DFT results

According to LDA (VWN), Se (Pm-3m) (remark: doubtful: it includes the strain energy of another functional's geometry) has a total energy with respect to the P3121 structure of 70.15 meV/atom.